otherwise H-covered 2×1 surface of diamond(001), reaction NH2* → NH* + H* (decomposition of an adsorbed fragment; the group's H moves to a surface C atom that is bonded to its site) at the two atoms of one dimer (C-NH2 and bare C), surface supercell of 1.01 nm²; r2SCAN+rVV10 (remark: this method missed its lab check on barriers); activation energy from the start of the reaction path: 1.55 eV; Ea,rev: 1.82 eV
hydroxylated monoclinic HfO2(-111) with 2.3 terminal and 2.3 bridging OH/nm², reaction O-H* + Mn(EtCp)2 → O-Mn(EtCp)* + EtCpH (first ligand exchange), surface supercell of 1.31 nm²; r2SCAN+rVV10 (remark: this method missed its lab check on barriers; a lower path may exist; crowded by its periodic images); activation barrier relative to the adsorbed state: 0.58 eV; reverse barrier from the adsorbed products: 0.53 eV